Simulation summary

* monoclinic potassium hexabromotellurate(IV): r²SCAN and r²SCAN+rVV10 ion-clamped dielectric constant 3.91, vibrational part of the static dielectric constant 3.41, real part of the refractive index 1.98, birefringence 0.006, below-gap reflectance 0.108, electronic dipole polarizability 34.9 Å³ per formula unit
* trigonal Ga<sub>2</sub>Mg<sub>2</sub>S<sub>5</sub> (P-3m1): DFT-HSE06 ion-clamped dielectric constant 5.04, real part of the refractive index 2.24, birefringence 0.058, below-gap reflectance 0.147, electronic dipole polarizability 24.6 Å³ per formula unit
* tetragonal Cr<sub>4</sub>BiAgO<sub>14</sub> (I4): DFT-HSE06 ion-clamped dielectric constant 4.37, real part of the refractive index 2.09, birefringence 0.169, below-gap reflectance 0.124, electronic dipole polarizability 37.1 Å³ per formula unit
* MgCdS2 (P-4m2): DFT-r2SCAN ion-clamped dielectric constant 4.52, vibrational part of the static dielectric constant 2.98, real part of the refractive index 2.13, birefringence 0.009, below-gap reflectance 0.130, electronic dipole polarizability 12.4 Å³ per formula unit
* EuBi2O4Cl (P4/mmm): r²SCAN and HSE06 ion-clamped dielectric constant 4.95, vibrational part of the static dielectric constant 19.4, real part of the refractive index 2.22, birefringence 0.144, below-gap reflectance 0.144, electronic dipole polarizability 18.6 Å³ per formula unit
* orthorhombic PtSrO<sub>3</sub> (Cmcm): DFT-r2SCAN ion-clamped dielectric constant 6.58, vibrational part of the static dielectric constant 5.31, real part of the refractive index 2.57, birefringence 0.578, below-gap reflectance 0.193, electronic dipole polarizability 9.67 Å³ per formula unit
* monoclinic Sr<sub>6</sub>ON<sub>2</sub>F<sub>3</sub> (C2/m): DFT-HSE06 ion-clamped dielectric constant 4.67, real part of the refractive index 2.16, birefringence 0.285, below-gap reflectance 0.135, electronic dipole polarizability 30.6 Å³ per formula unit
* BiCu2O4 (I41/a): DFT-HSE06 ion-clamped dielectric constant 7.69, real part of the refractive index 2.77, birefringence 0.409, below-gap reflectance 0.221, electronic dipole polarizability 13.4 Å³ per formula unit
* LaSiBO5 (P31): DFT-HSE06 ion-clamped dielectric constant 3.14, real part of the refractive index 1.77, birefringence 0.017, below-gap reflectance 0.078, electronic dipole polarizability 9.18 Å³ per formula unit
* cubic Ta<sub>2</sub>ZnN<sub>4</sub> (Fd-3m): DFT-r2SCAN (remark: has imaginary modes) ion-clamped dielectric constant 11.0, real part of the refractive index 3.32, birefringence 0.000, below-gap reflectance 0.289, electronic dipole polarizability 15.3 Å³ per formula unit, highest polar LO phonon frequency 627 1/cm
* monoclinic GaBaH<sub>5</sub> (P2<sub>1</sub>): DFT-r2SCAN ion-clamped dielectric constant 3.71, vibrational part of the static dielectric constant 5.08, real part of the refractive index 1.93, birefringence 0.013, below-gap reflectance 0.100, electronic dipole polarizability 11.1 Å³ per formula unit
* monoclinic Nb<sub>3</sub>LaO<sub>9</sub> (P2<sub>1</sub>/m): DFT-r2SCAN (remark: has imaginary modes) ion-clamped dielectric constant 5.53, real part of the refractive index 2.35, birefringence 0.183, below-gap reflectance 0.163, electronic dipole polarizability 24.5 Å³ per formula unit, highest polar LO phonon frequency 927 1/cm
* monoclinic MoCrGa<sub>2</sub>O<sub>6</sub> (C2/c): r²SCAN+U and HSE06 ion-clamped dielectric constant 4.20, vibrational part of the static dielectric constant 4.88, real part of the refractive index 2.05, birefringence 0.135, below-gap reflectance 0.118, electronic dipole polarizability 13.9 Å³ per formula unit
* BaCu(PO4)F (P212121): r²SCAN and HSE06 ion-clamped dielectric constant 2.97, vibrational part of the static dielectric constant 7.42, real part of the refractive index 1.72, birefringence 0.055, below-gap reflectance 0.071, electronic dipole polarizability 9.86 Å³ per formula unit
* tetragonal hafnium zirconate (P4/nbm): DFT-r2SCAN (remark: has imaginary modes) ion-clamped dielectric constant 4.96, real part of the refractive index 2.23, birefringence 0.047, below-gap reflectance 0.145, electronic dipole polarizability 9.01 Å³ per formula unit, highest polar LO phonon frequency 722 1/cm
* cubic neodymium ruthenate (Fd-3m): PBEsol+U ion-clamped dielectric constant 7.52, vibrational part of the static dielectric constant 12.8, real part of the refractive index 2.74, birefringence 0.000, below-gap reflectance 0.217, electronic dipole polarizability 22.6 Å³ per formula unit
* rhombohedral Sc<sub>6</sub>TeO<sub>12</sub> (R-3): DFT-r2SCAN ion-clamped dielectric constant 4.34, vibrational part of the static dielectric constant 13.5, real part of the refractive index 2.08, birefringence 0.039, below-gap reflectance 0.124, electronic dipole polarizability 27.2 Å³ per formula unit
* tetragonal MgBa<sub>2</sub>F<sub>6</sub> (I4/mmm): DFT-HSE06 ion-clamped dielectric constant 2.34, real part of the refractive index 1.53, birefringence 0.010, below-gap reflectance 0.044, electronic dipole polarizability 9.80 Å³ per formula unit
* orthorhombic WHoB<sub>4</sub> (Pbam): DFT-r2SCAN ion-clamped dielectric constant 29.5, vibrational part of the static dielectric constant 5.91, real part of the refractive index 5.44, birefringence 0.516, below-gap reflectance 0.475, electronic dipole polarizability 13.6 Å³ per formula unit
* Ba2Zn2ClF7 (P21/m): DFT-HSE06 ion-clamped dielectric constant 2.49, real part of the refractive index 1.58, birefringence 0.035, below-gap reflectance 0.050, electronic dipole polarizability 15.0 Å³ per formula unit
* tetragonal AlAg<sub>2</sub>AsSe<sub>4</sub> (I-4): DFT-HSE06 ion-clamped dielectric constant 8.20, real part of the refractive index 2.86, birefringence 0.028, below-gap reflectance 0.233, electronic dipole polarizability 34.9 Å³ per formula unit
* iridarsenite (iridium diarsenide): DFT-r2SCAN ion-clamped dielectric constant 18.2, vibrational part of the static dielectric constant 6.32, real part of the refractive index 4.26, birefringence 0.239, below-gap reflectance 0.384, electronic dipole polarizability 10.8 Å³ per formula unit
* V2Mo2O11 (R-3m): DFT-HSE06 ion-clamped dielectric constant 6.25, real part of the refractive index 2.50, birefringence 0.326, below-gap reflectance 0.184, electronic dipole polarizability 31.2 Å³ per formula unit
* monoclinic Cr<sub>3</sub>KS<sub>5</sub> (C2/m): DFT-HSE06 ion-clamped dielectric constant 7.24, real part of the refractive index 2.69, birefringence 0.387, below-gap reflectance 0.210, electronic dipole polarizability 27.8 Å³ per formula unit
* orthorhombic Tl<sub>2</sub>MnF<sub>5</sub>·H<sub>2</sub>O (Cmcm): r²SCAN+U+rVV10 and HSE06 ion-clamped dielectric constant 2.95, vibrational part of the static dielectric constant 10.0, real part of the refractive index 1.72, birefringence 0.056, below-gap reflectance 0.070, electronic dipole polarizability 14.2 Å³ per formula unit
* tetragonal PtSe (P4<sub>2</sub>/mmc): DFT-r2SCAN ion-clamped dielectric constant 14.2, vibrational part of the static dielectric constant 1.85, real part of the refractive index 3.77, birefringence 0.915, below-gap reflectance 0.337, electronic dipole polarizability 8.43 Å³ per formula unit
* triclinic copper(II) hexafluoroantimonate (P-1): DFT-HSE06 ion-clamped dielectric constant 2.20, real part of the refractive index 1.48, birefringence 0.020, below-gap reflectance 0.038, electronic dipole polarizability 13.0 Å³ per formula unit
* tetragonal In<sub>2</sub>TeSe<sub>2</sub> (I4<sub>1</sub>md): r²SCAN and r²SCAN+rVV10 ion-clamped dielectric constant 5.95, vibrational part of the static dielectric constant 2.83, real part of the refractive index 2.44, birefringence 0.081, below-gap reflectance 0.175, electronic dipole polarizability 25.2 Å³ per formula unit
* Li3FeN2 (Ibam): r²SCAN and HSE06 ion-clamped dielectric constant 5.55, vibrational part of the static dielectric constant 5.07, real part of the refractive index 2.36, birefringence 0.493, below-gap reflectance 0.163, electronic dipole polarizability 7.92 Å³ per formula unit
* cubic Zn<sub>4</sub>P<sub>6</sub>ON<sub>12</sub> (I-43m): DFT-HSE06 ion-clamped dielectric constant 3.95, real part of the refractive index 1.99, birefringence 0.000, below-gap reflectance 0.109, electronic dipole polarizability 30.6 Å³ per formula unit
* hexagonal GaScZn<sub>3</sub>BaO<sub>7</sub> (P6<sub>3</sub>mc): DFT-r2SCAN ion-clamped dielectric constant 3.93, real part of the refractive index 1.98, birefringence 0.005, below-gap reflectance 0.109, electronic dipole polarizability 19.8 Å³ per formula unit, highest polar LO phonon frequency 686 1/cm
* rhombohedral SnZnSbAs (R3m): r²SCAN and r²SCAN+rVV10 ion-clamped dielectric constant 15.5, vibrational part of the static dielectric constant 2.41, real part of the refractive index 3.94, birefringence 0.023, below-gap reflectance 0.354, electronic dipole polarizability 22.0 Å³ per formula unit